Calculated properties

Be replacing In next to a missing In atom in cubic indium sesquioxide (at the global minimum of its migration energy profile) was studied in r2SCAN (remark: the pair may not be bound; a rival form or path lies close; not checked against measurements), where its lowest principal elastic dipole moment at charge -4 and E_F = E_v (positive sign: defect expands the lattice) equals 1.0 eV, its elastic dipole tensor, middle principal component, q = -4, E_F at VBM, positive if the defect expands the lattice equals 5.3 eV and its largest elastic dipole eigenvalue at charge -4, Fermi energy at the valence-band maximum (positive if the lattice expands) equals 8.9 eV.
Within binary-encounter-Bethe (BEB) theory on Hartree-Fock orbitals with an ωB97M-V threshold, gaseous SiH2F (name: fluorosilyl radical) (remark: not checked against measurements) is found to have an electron kinetic energy at the ionisation cross-section peak (E_peak) of 76 eV.
Within HSE06 (relaxed in HSE06), a substitutional fluorine impurity (F_O) in an amorphous oxide of In and Zn in the atomic ratio 5:1 (O site originally coordinated by Zn (1.93 Å) and two In (2.10, 2.14 Å), E_F at the CBM, referenced to ½F2 and ½O2) (remark: a learned potential made the glass; not checked against measurements; one site in one model; the ion has left its site, so it's more like an interstitial near a neutral vacancy; includes a lasting rearrangement of the glass) is found to have a formation energy in charge state -1 of 0.41 eV.
Within r2SCAN, Cu_i in a-SiOCN:H (11% H) (mean of per-cell minimum-energy sites) (remark: not checked against measurements; the glass is a bond-switching model) is found to have a (1+/0) CTL above the VBM of 2.29 eV and a (0/1-) CTL above the VBM of 2.52 eV.
the aqueous oxidation of the Si-Si bond of SiH2(OH)-SiH2PH2 (a cluster model of phosphorus-doped silicon) by HO2⁻ (stepwise oxidative pathway, 1 M etchant, 3 added explicit waters) was studied in LC-ωPBE-D3(BJ)/SMD//B3LYP-D4 (remark: this method missed its lab check), where its ΔG of the reactant complex vs. separated reactants (25 °C) equals -13.3 kJ/mol, its first transition-state free energy referenced to the reactants at infinite separation (silicon–oxygen bond formation, 25 °C) equals 24.5 kJ/mol, its Gibbs free energy change for forming the intermediate adduct from the separated reactants at 25 °C equals 1.3 kJ/mol, its free energy of the second transition state (Si–O bond forming, Si–Si and O–O bonds breaking, hydrogen transfer) with respect to the isolated reactants at 25 °C equals 35.5 kJ/mol and its ΔG of the product complex vs. separated reactants (25 °C) equals -531.4 kJ/mol.
An In atom (with a share of the trapped electrons; neighbours O at 2.15, 2.21 and 2.26 Å; nearest metal Zn at 3.05 Å; 1.56 Å from the defect) at an O vacancy (charge 0; the missing O was bonded to 2 In and 1 Zn; nearest metals In at 1.6 Å, In at 1.9 Å, Zn at 3.4 Å, Zn at 3.4 Å and Zn at 3.5 Å) in amorphous InGaZnO4 of low density (5.53 g/cm³) was studied in r2SCAN ΔSCF (remark: not checked against measurements; a learned potential made the glass), where its In 3d core-level shift (CLS) from the mean In binding energy in the pristine film equals -0.20 eV.
Within ωB97M-V//ωB97X-D3(BJ), the gas-phase dissociative electron attachment e⁻ + InMe2(CF3) → InMe2⁻ + CF3 (remark: not checked against measurements) is found to have a thermochemical threshold at 0 K of 1.67 eV.
Cr replacing Al in ordered Ga0.125Al0.875N [Cm] (ordered alloy, Wyckoff position 4b, coordinated by 4 N at an average distance of 1.89 Å) was studied in HSE06 (remark: this method missed its lab check on levels), where its full width at half maximum of the emission band at 300 K for electron capture at charge +1 equals 0.69 eV.
Within r2SCAN ΔSCF on r2SCAN+rVV10 geometries, a Mg atom (bonded to 6 C, and to 2 O of the surface) of intact adsorbed MgCp2 on surface-hydroxylated m-HfO2(-111) (2.3 OH_t and 2.3 OH_br per nm²) (adsorbed at an areal density of 0.76/nm²) (remark: not checked against measurements; partly dissociated, with a bond stretched by over 18%) is found to have a core-level Mg 2p3/2 binding-energy shift (relative to Mg bonded to 10 C in gaseous MgCp2) of -1.26 eV, an initial-state part of the Mg 2p3/2 shift (relative to Mg bonded to 10 C in gaseous MgCp2) of -0.21 eV and a final-state (screening) part of the Mg 2p3/2 shift (relative to Mg bonded to 10 C in gaseous MgCp2) of -1.05 eV.
Al(CH3CH(CH2)CH3)2(EtCp) adsorbed on Al/Ir-terminated IrAl(110) was studied in detailed balance with unit sticking on r2SCAN+rVV10//rev-vdW-DF2 (remark: the same calculation in rev-vdW-DF2 missed its lab check on binding energies), where its log10 k_des(200 °C) in s⁻¹ equals -20.6, its log10 k_des(300 °C) in s⁻¹ equals -13.2 and its log10 k_des(400 °C) in s⁻¹ equals -8.1.
gaseous InCl(NH2) (name: amidochloroindium) was studied in binary-encounter-Bethe (BEB) theory on Hartree-Fock orbitals with an ωB97M-V threshold (remark: not checked against measurements), where its total electron ionization (EI) cross-section maximum equals 9.73 Å² and its electron kinetic energy at the ionisation cross-section peak (E_peak) equals 74 eV.
Within r2SCAN+rVV10, the reaction O-H* + MoOCl4 → O-MoOCl3* + HCl (first ligand exchange) on α-cristobalite SiO2(101) terminated by 4.9 non-geminal single silanol groups per nm² (1.63 nm² supercell) is found to have a ZPE(TS) − ZPE(adsorbed state) of -0.15 eV, a ZPE(TS) − ZPE(separated reactants) of -0.12 eV, a ZPE correction to the adsorption energy of the unreacted adsorbed state of 0.03 eV and a zero-point vibrational energy (ZPVE) correction to the reaction energy between separated reactants and separated products of -0.13 eV.
Within ωB97M-V/C-PCM//B3LYP-D4, HF-induced splitting of Ge(OH)2F-OGe(OH)3 (GeO2 model cluster) at its Ge–O bond under aqueous conditions (plus 3 explicit H2O, etchant conc. 1 M, proceeding associatively) (remark: this method missed its lab check) is found to have a ΔG(separated reactants → adduct Int4) at 25 °C of 19.4 kJ/mol, a Gibbs free energy at 25 °C of adduct intermediate Int5 referenced to the infinitely separated reactants of 17.5 kJ/mol, a G(TS6, Ge-O breaking) − G(separated reactants) at 25 °C of 18.5 kJ/mol and a ΔG of the product complex vs. separated reactants (25 °C) of 7.5 kJ/mol.
The reaction [CHO2]* + HfCp(NMe2)3 → NMe2* + [CHO2]Hf(C5H5)(NMe2)2* (HfCp(NMe2)3 = (cyclopentadienyl)tris(dimethylamido)hafnium) at a full inhibitor layer of HCOOH (bound by HCOOH → CHO2* + ½ H2; 7.4 per nm²), less one molecule per cell, on bare W(110) (1.48 nm² cell, gas at 10 Pa) was studied in transition-state theory on optB88-vdW//r2SCAN+rVV10 (remark: not checked against measurements; an unconfirmed saddle; with estimated vibrations), where its log10 of the net rate per site in s⁻¹ at 150 °C, ignoring competing reactions equals -26.0, its log10 of the net rate per site in s⁻¹ at 250 °C, ignoring competing reactions equals -22.4 and its log10 of the net rate per site in s⁻¹ at 350 °C, ignoring competing reactions equals -19.9.
wurtzite-type GaN with scandium substituted on 41.7% of the cation sites (biaxially strained (+3%) (0001) film, single Ga28Sc20N48 SQS, coherent polarization reversal through the layered hexagonal phase) was studied in LDA (remark: the same calculation in r2SCAN+rVV10 missed its lab check; real films switch at far lower fields), where its theoretical intrinsic coercivity from the steepest slope of the polarization-reversal path, forward equals 11.1 MV/cm and its intrinsic coercive field for backward switching, from the steepest slope of the energy path equals 11.3 MV/cm.
Within r2SCAN on r2SCAN+rVV10 geometries, a surface Ti atom (bonded to 5 N, and to N of the adsorbate; 0.1 Å above the adsorbate-free surface's top heavy atom) beside intact adsorbed pyridine on bare TiN(100) (coverage 0.86 per nm²) is found to have an atoms-in-molecules (AIM) charge on Ti in the ground state of 1.94 e and a Bader charge of Ti with the core hole (hole charge included) of 1.56 e.